Q: What does r2SCAN with semicore states give for an O atom (bonded to 2 In, 1 Ga and 1 Zn at 1.90 to 2.26 Å) in amorphous InGaZnO4 of low density (5.24 g/cm³) (defect-free, quenched sample 5) (remark: such values missed their lab check; a learned potential made the glass)?
A: The ¹⁷O C_Q is -2.18 MHz.